Computed values

F-decorated V_N near the interface between Al2SiO5 and GaN(0001), interface 1 (Al2SiO5 on Ga-polar GaN(0001)), 1.5 Å into the GaN / HSE06 hybrid DFT (remark: one site in one model; shallow levels aren't counted; its depth differs with its charge) / lowest-energy charge state with the Fermi level at the GaN valence band edge: 2 e / q(EF = E_CBM), GaN: 0.00 e
amorphous In-Ga oxide (In:Ga = 1:2), Ga atom (bonded to 4 O; 3.31 Å from the defect) at an O vacancy holding one H (charge -1; as H on metal; the missing O was bonded to 1 In and 2 Ga; nearest metals Ga at 1.5 Å, In at 1.6 Å, Ga at 2.3 Å, Ga at 3.3 Å and In at 3.4 Å) / r2SCAN meta-GGA (remark: such values missed their lab check; a learned potential made the glass; metals trap two of the electrons, and in HSE06 such forms are almost never as stable as charge +1) / nuclear quadrupole coupling constant C_Q of ⁷¹Ga: 14.8 MHz / asymmetry parameter η of the electric field gradient tensor: 0.59
Ge, vacancy–S complex (V_Ge–S_Ge), at the measured lattice, charge -2, C3v symmetry, atom: the defect's S, with 3 Ge as neighbours / r2SCAN meta-GGA (remark: a nearby empty level may soften the modes too much) / on-site force constant along the stiffest axis (all other atoms fixed): 6.53 eV/Å² / on-site force constant along the intermediate principal axis (all other atoms fixed): 6.52 eV/Å² / self-force constant along the softest principal axis with the rest of the lattice frozen: 3.91 eV/Å²
H diffusion along the coincidence interface of Mo(110) with two sheets of graphene, 16:22 surface unit cell match, twist angle 6.2°, graphene strain -0.1% and -2.6% / rev-vdW-DF2 (remark: the same calculation in r2SCAN missed its lab check; an idealized interface) / relative energy of substitutional H, referenced to the most stable H state there: 1.11 eV / energy of the H interstitial relative to the lowest-energy H configuration there: 0.00 eV
GaN, substitutional Nb impurity at the Ga site, charge +1, spin 1/2, about C1 symmetry, nucleus: Ga with 4 N at 1.93 to 1.98 Å, 3.16 Å from the atom with the most spin / HSE06 hybrid DFT (remark: the isotropic part lacks core polarization) / ⁶⁹Ga principal hyperfine coupling constant (smallest in magnitude): 75.9 MHz / middle principal value of A(⁶⁹Ga) by magnitude: 76.5 MHz / ⁶⁹Ga principal hyperfine coupling constant (largest in magnitude): 84.6 MHz
hydroxylated α-cristobalite SiO2(101) (single silanols, 4.9 OH/nm²), band of the Si-O stretch of OH bonded to Si (mixed with the motion of the slab's own bonds; the higher in wavenumber of 2 such; one mode per cell) at the reacting site after the step O-HfI3* + H2S → O-HfI2(SH)* + HI (earlier: HfI4 binds at O-H and loses I as HI), slab model with a cell area of 1.6 nm² / DFT (PBEsol) (remark: the product may have lower forms) / mean bond length ⟨r⟩ of the stretching bonds: 1.619 Å
adsorbate-free MgO(100), reaction H2S → SH* + H* (dissociative adsorption), 1.41 nm² simulation cell / rev-vdW-DF2//r²SCAN+rVV10 (remark: not checked against measurements) / adsorption energy of the reactant before it reacts (negative values mean binding): -0.31 eV / energy change on going from the separated reactants to the product: -0.47 eV
an O vacancy near the interface of amorphous La2O3 on amorphous SiO2, 5.9 Å into the amorphous SiO2 from interface 1, total charge 0, reaction: Si-Si + H2 → Si-H + H-Si / HISS (remark: one path at one site in one model; not checked against measurements) / IS energy referenced to the separated reactants, neutral site and gas-phase H2: -0.02 eV / transition-state energy relative to the isolated neutral site and gas-phase H2: 2.09 eV / formation energy of the final state from the neutral site and gas-phase H2: -0.73 eV
SiO2/4H-SiC(1-100) stack, C atom (bonded to 4 Si at 1.84 to 1.92 Å; 3.1 Å from the defect's centre; 1.9 Å into the 4H-SiC from the interface) at a C vacancy (charge +2; 3.7 Å into the 4H-SiC from the interface) in a stack / r²SCAN ΔSCF on HSE06 geometries (remark: atoms' shifts narrowly missed their lab check; one small model of the interface) / defect-induced shift in the C 1s binding energy of the same atom: 1.09 eV
wet-chemical cleavage of Si(OSiH3)2(SiH3)-H at the Si-H bond by OH⁻ together with N(CH3)4⁺ in aqueous medium, as a model of native oxide on Si, reactants plus 3 explicit H2O, preformed etchant complex conc. 1 M, associative mechanism / ωB97M-V/SMD//B3LYP-D4 (remark: this method missed its lab check) / electronic energy of the post-reactive complex measured from the reactants at infinite separation: -157.1 kJ/mol
Ir(111), with a quarter layer of O in fcc hollows (2×2), surface O atom (bonded to Ir, and to Ti of the adsorbate; 0.8 Å above the adsorbate-free surface's top heavy atom) beside reacted TiI4 (split into I3Ti (on Ir and O) and I (on Ir)), coverage 0.98 per nm² / r²SCAN on r²SCAN+rVV10 geometries (remark: other products may be lower) / Bader charge on O in the ground state: -0.92 e / Bader charge of O with the core hole (hole charge included): -0.65 e
amorphous Ga-Zn-O with Ga:Zn = 1:2, O atom (bonded to 1 Ga and 2 Zn; 3.16 Å from the defect) at interstitial H (charge +1; as a hydroxyl; nearest metals Zn at 2.2 Å, Ga at 2.5 Å, Zn at 2.5 Å, Zn at 2.9 Å and Ga at 3.0 Å) / r2SCAN meta-GGA (remark: not checked against measurements; a learned potential made the glass; without the cell's charged background, about 0.2 eV higher per unit of positive charge; with the core hole its sign may differ) / O 1s binding energy shift in the initial-state approximation, relative to the O mean in the pristine film: -0.21 eV / O 1s binding energy shift without final-state effects, relative to the same atom in the absence of the defect: 0.05 eV